Computed values

monoclinic C4H2N3O4Rb (space group P21/c) was studied in r2SCAN+rVV10, where its electron occupation of the 4p subshell per rubidium atom equals 6.0, its centre of gravity of the occupied Rb 4p states with respect to the top of the valence band equals -8.03 eV, its electron occupation of the 2p subshell per carbon atom equals 2.3, its centre of gravity of the occupied C 2p states with respect to the top of the valence band equals -5.62 eV, its electron occupation of the 2p subshell per oxygen atom equals 4.7 and its centre of gravity of the occupied O 2p states with respect to the top of the valence band equals -2.81 eV.
ZrRhIrAl (space group F-43m) was studied in r²SCAN, where its bare plasma frequency ω_pl equals 4.27 eV, its rms Fermi velocity ⟨v_F²⟩^(1/2) equals 4.10 ×10⁵ m/s, its product of resistivity and mean free path equals 12.1 ×10⁻¹⁶ Ω m² and its current spin polarization equals 22 %.